r2SCAN meta-GGA gives NiO2Tl [P6_3/mmc] a computed gap between filled and empty bands at the mesh's k-points, which can be wider than the band gap (0 if under 0.1 eV) of 0.00 eV.
PET-MAD-S 1.6 (machine-learned potential) gives Al3LaPt [I4mm] a volume of 20.4 Å³/atom.
r2SCAN meta-GGA predicts that HfO8Si2Sn [Pm] has a computed smallest direct gap of 3.027 eV.
DFT (PBE) predicts that a sheet of Mo3SSe7W (biaxial in-plane strain ε = -2%) (remark: doubtful) has an ionization energy of 5.31 eV.
PBE+D3(BJ) gives In2SeS [R3m] (-0.75% uniaxial strain along [0001]) a lowest optical phonon at the zone centre (negative if imaginary) of 41.73 cm⁻¹.
DFT (PBE) predicts that ZrTi7N4 [Amm2] (-3% uniaxial strain along [001], other dimensions held) (remark: without LO-TO splitting) has a highest zone-center phonon frequency of 685 cm-1.
PET-OMat-S (machine-learned potential) gives Ru2TaW [Pmmm] (5 GPa) a volume of 15.2 Å³/atom.
DFT-LDA gives Cd2Se3Zn [P3m1] an elastic constant C33 of 105.8 GPa, an elastic constant C44 of 12.90 GPa, a Poisson's ratio (Hill average) of 0.388, a longitudinal speed of sound in a polycrystal of 3.905 km/s, a transverse speed of sound in a polycrystal of 1.670 km/s and an elastic Debye temperature of 192.0 K.
MACE-MPA-0 (machine-learned potential) gives C4Si3Zr [P3m1] a lowest optical phonon at the zone centre (negative if imaginary) of 68.79 cm⁻¹.
DFT (PBE) predicts that ordered PtGe0.25Si0.75 [Pm] has a lattice constant a of 5.710 Å, a lattice constant b of 3.660 Å, a lattice constant c of 6.035 Å, a density of 12.34 g/cm³, a mean distance to the nearest neighbour of 2.445 Å and a β of the conventional cell of 90.20 °.
SevenNet-l3i5 (machine-learned potential) predicts that FeMn3Sb4 [P2/m] has a bulk modulus of 46 GPa.
DFT (PBE) gives GeN4Si2 [Pm] (+1.6% isotropic strain within the (001) plane) a lattice constant a of 7.928 Å, a lattice constant b of 3.033 Å, a lattice constant c of 7.771 Å, a density of 3.811 g/cm³, a mean distance to the nearest neighbour of 1.771 Å and a shortest distance from Si to its first shell of neighbours of 1.728 Å.